{"formula": "C49 ZrSi2", "case": "-1% biaxial strain in the (010) plane", "xc": "vdW-DF-cx", "density of states N(E) averaged over approximately EF ± 0.2 eV [states/eV per atom]": 0.255}
{"formula": "monoclinic Mo3 S1 Se7 Ti1", "sg": "No. 8", "xc": "r²SCAN+D3(BJ)", "shortest center-to-vertex distance in the Se coordination polyhedron [Å]": 2.526, "longest Se bond length in the first coordination shell [Å]": 2.616}
{"formula": "hexagonal K1 Se2 V1", "sg": "No. 194", "xc": "r2SCAN meta-GGA", "calculated Eg (direct) [eV]": 0.575}
{"formula": "orthorhombic Au1 Ca2 Pt1", "sg": "No. 38", "xc": "r2SCAN meta-GGA", "volume [Å³/atom]": 23.9}
{"formula": "cubic Ni3 S4 Zn1", "sg": "No. 215", "xc": "TASK", "calculated electronic band gap [eV]": 0.00}
{"formula": "cubic Co4 Mn1 Ti1", "sg": "No. 216", "case": "+1.5% biaxial strain in the (001) plane", "xc": "DFT (PBEsol)", "net spin moment [μ_B/atom]": 1.34}
{"formula": "monoclinic F1 P1 S3", "sg": "No. 7", "case": "+1.2% biaxial strain in the (100) plane", "xc": "HSE06+D3", "calculated electronic band gap [eV]": 3.38}
{"formula": "MgCo6As4", "sg": "P-6m2", "xc": "BEEF-vdW", "formation enthalpy [eV per atom]": -0.23}
{"formula": "monoclinic Sc1 Te4 Y1", "sg": "No. 15", "xc": "PET-OMAD-S (machine-learned potential)", "formation enthalpy [eV per atom]": -1.12}
{"formula": "Fe3Co3Pd2", "sg": "Fmmm", "xc": "DFT (PBEsol)", "unit-cell edge length a [Å]": 7.203, "cell length b [Å]": 7.276, "lattice constant c [Å]": 7.291, "ρ [g cm⁻³]": 9.686, "average nearest-neighbor distance [Å]": 2.560}
{"formula": "tetragonal Cu2 Sn2 Y1", "sg": "No. 129", "case": "+2% biaxial strain in the (001) plane", "xc": "HSE06 hybrid DFT", "mean in-plane normal stress in the tension-positive convention [GPa]": 2.236}
{"formula": "orthorhombic Mg1 O2 Sn1", "sg": "No. 59", "xc": "DFT (PBEsol)", "remark": "doubtful", "harmonic average of the effective mass of holes over crystal directions [m₀]": 0.939}
{"formula": "monoclinic Ag1 In1 Mg1 Te3", "sg": "No. 8", "xc": "r2SCAN meta-GGA", "calculated electronic band gap [eV]": 0.77}
{"formula": "SbB3N4", "sg": "Cm", "case": "on the lattice of AlB3N4", "xc": "HLE17", "me* [m₀]": 0.66}
{"formula": "rhombohedral Cd1 La1 O1 P1", "sg": "No. 166", "xc": "DFT (PBEsol)", "volume [Å³/atom]": 19.7}
{"formula": "monoclinic Ga3 In3 P1 Sb5", "sg": "No. 6", "case": "+2.4% uniaxial strain along [001], other dimensions held", "xc": "DFT (PBEsol)", "strain energy per atom [meV atom⁻¹]": 4.953, "applied uniaxial stress (σ > 0 for tension) [GPa]": 2.238}